InAsO4 (space group P21/c) by SevenNet-l3i5 (machine-learned potential) (remark: without LO-TO splitting) -> maximum zone-center phonon frequency (no LO-TO splitting) 711 cm⁻¹
MgGa<sub>2</sub>SiAs<sub>4</sub> (space group Ama2) by SG4 -> atomic volume 23.0 Å³/atom
MnW<sub>3</sub>Co<sub>8</sub> (space group P-4m2) by r²SCAN -> near-Fermi-level density of states (DOS, window half-width ≈ 0.4 eV) 0.957 states/eV per atom, degree of spin polarisation around E<sub>F</sub> -39.81 %, highest spin magnetic moment among all atomic sites 3.638 μB
C<sub>6</sub>H<sub>5</sub>AsO<sub>3</sub> (space group P2<sub>1</sub>/m), under 1 GPa pressure by TPSS -> average electron effective mass 1.96 mₑ
Fe<sub>2</sub>Pt<sub>3</sub>Pd<sub>7</sub> (space group C2/m) by r²SCAN -> near-Fermi-level density of states (DOS, window half-width ≈ 0.4 eV) 0.826 states/eV per atom, degree of spin polarisation around E<sub>F</sub> -29.89 %, highest spin magnetic moment among all atomic sites 3.483 μB
AlMo3 (space group Fm-3m) by vdW-DF3-opt2 -> lowest ω<sub>opt</sub>(Γ) (< 0 if imaginary) 169.3 cm⁻¹
ZrWO<sub>4</sub> (space group I4<sub>1</sub>/amd) by GGA-PBEsol -> Debye temperature from elastic constants 502.3 K
C<sub>8</sub>H<sub>4</sub>N<sub>2</sub>Se<sub>2</sub> (space group P2<sub>1</sub>/c), under 1 GPa pressure by r2SCAN+D3(BJ) (remark: without LO-TO splitting) -> maximum zone-center phonon frequency (no LO-TO splitting) 3221 cm⁻¹
ordered Hg<sub>0.6</sub>Cd<sub>0.4</sub>Se (space group R-3m) by LDA -> theoretical energy band gap 0.00 eV
ordered ScGa<sub>0.5</sub>Al<sub>1.5</sub> (space group R-3m) by PET-MAD-S 1.6 (machine-learned potential) (remark: without LO-TO splitting) -> maximum zone-center phonon frequency (no LO-TO splitting) 457 cm⁻¹
BaSr2MgAs2O (space group I4mm) by HSE06 -> theoretical energy band gap 1.73 eV
Ta5Mo2 (space group C2/m) by GGA-PBEsol -> lowest ω<sub>opt</sub>(Γ) (< 0 if imaginary) 93.75 cm⁻¹
GeBi<sub>2</sub>Te<sub>4</sub> (space group R-3m), (10-10) biaxial strain, ε = +1% by r2SCAN+rVV10 -> hole effective mass (harmonic mean over directions) 0.220 mₑ, strain energy per atom 1.180 meV atom⁻¹, mean in-plane stress (negative in compression) 0.577 GPa
Rh<sub>2</sub>Cu<sub>4</sub>Al<sub>9</sub> (space group P-3m1) by r²SCAN -> mass density 5.229 g/cm^3, mean nearest-neighbour distance 2.463 Å, lattice parameter a 4.139 Å, lattice parameter c 15.05 Å, average distance from the Rh site to its 11 nearest neighbors 2.607 Å
LaInCdTeSe<sub>2</sub> (space group Pm) by PET-OMAD-S (machine-learned potential) -> isotropic shear modulus μ (Hill approximation) 11.97 GPa, Young's modulus (Voigt–Reuss–Hill average) 29.62 GPa, Voigt-Reuss-Hill Poisson ratio ν<sub>VRH</sub> 0.237, polycrystalline P-wave velocity 2.454 km s⁻¹, polycrystalline transverse sound velocity 1.440 km s⁻¹, Debye temperature from elastic constants 150.9 K
MnAuAg (space group I4mm) by PET-OMat-S (machine-learned potential) -> bulk modulus 103 GPa
ScBiS (space group P4/nmm) by HSE06 (remark: doubtful: the k-mesh, or the interpolation on it, may be too coarse) -> near-Fermi-level density of states (DOS, window half-width ≈ 0.2 eV) 0.054 states/eV per atom
V4Ni3Co (space group P4/mmm) by SevenNet-0 (machine-learned potential) -> atomic volume 12.4 Å³/atom
HfMnCoPt (space group Pmmm), (001) biaxial strain, ε = +0.5% by r²SCAN -> near-Fermi-level density of states (DOS, window half-width ≈ 0.2 eV) 0.427 states/eV per atom, ⟨v<sub>F</sub>⟩ 4.241 10⁵ m/s, degree of spin polarisation around E<sub>F</sub> -70.36 %, highest spin magnetic moment among all atomic sites 3.607 μB
ordered In<sub>0.75</sub>Al<sub>0.25</sub>P<sub>0.5</sub>Sb<sub>0.5</sub> (space group Cm) by SevenNet-0 (machine-learned potential) -> isotropic shear modulus μ (Hill approximation) 16.37 GPa, Young's modulus (Voigt–Reuss–Hill average) 43.95 GPa, Voigt-Reuss-Hill Poisson ratio ν<sub>VRH</sub> 0.342, calculated Vickers hardness (empirical relation) 2.473 GPa, polycrystalline P-wave velocity 3.785 km s⁻¹, polycrystalline transverse sound velocity 1.855 km s⁻¹
Hf3VS8 (space group R-3m) by PET-OMat-S (machine-learned potential) (remark: doubtful: it includes the strain energy of another functional's geometry) -> enthalpy of formation -1.34 eV/atom
RuSb (space group Pnma), (010) biaxial strain, ε = +2.4% by LDA -> near-Fermi-level density of states (DOS, window half-width ≈ 0.2 eV) 0.859 states/eV per atom
Co<sub>2</sub>O (space group Pnnm) by PBEsol+DMFT -> long-time d-shell moment in the paramagnet (maximum over sites) 1.650 μB, maximum instantaneous local moment of a d shell 1.989 μB, mass enhancement m*/m 5.440
Rb<sub>2</sub>AuBr<sub>7</sub> (space group I4/mmm) by GW (G₀W₀@PBE) -> theoretical E<sub>g</sub> (direct) 2.862 eV